First-principles data

## SnGeSe4 (space group C2/m), sheet, 2 layers
PBE+D3(BJ) results
average nearest-neighbour interatomic distance: 2.608 Å
thickness t measured between outermost atomic centres: 9.075 Å
average spacing between adjacent layers: 5.941 Å

## L21 Co2MnSi, (110) slab, 7.9 Å film
DFT (PBEsol) results
average nearest-neighbour interatomic distance: 2.350 Å
vertical distance between the film's topmost and bottommost nuclei: 6.117 Å
min. internuclear distance: 2.290 Å

## Zn2MgO3 (space group No. 36), (100) slab, 14.6 Å film
DFT (PBEsol) results
average nearest-neighbour interatomic distance: 1.941 Å
vertical distance between the film's topmost and bottommost nuclei: 12.97 Å
min. internuclear distance: 1.862 Å

## 3R-MoSe2, ultrathin sheet, 2 layers
PBE+D3(BJ) results
average nearest-neighbour interatomic distance: 2.529 Å
thickness t measured between outermost atomic centres: 9.712 Å
average spacing between adjacent layers: 6.361 Å

## AlSb, (100) film, about 14 Å thick, with Bi for the outermost Sb
DFT (PBE) results
average nearest-neighbour interatomic distance: 2.864 Å
thickness t measured between outermost atomic centres: 11.96 Å
distance from a substituted site to the nearest host atom in the film: 2.887 Å

## WAs2 (space group No. 12), (100) slab, 4.0 Å film
DFT (PBE) results
average nearest-neighbour interatomic distance: 2.549 Å
vertical distance between the film's topmost and bottommost nuclei: 2.236 Å
min. internuclear distance: 2.542 Å

## Cd4MgSSe4 (space group No. 44), (100) slab, 4.3 Å film
DFT (PBEsol) results
average nearest-neighbour interatomic distance: 2.513 Å
vertical distance between the film's topmost and bottommost nuclei: 3.034 Å
min. internuclear distance: 2.368 Å

## MgZnO2 (space group R-3m), (11-20) surface, 4.6 Å film
DFT (PBE) results
average nearest-neighbour interatomic distance: 2.070 Å
vertical distance between the film's topmost and bottommost nuclei: 2.949 Å
min. internuclear distance: 2.027 Å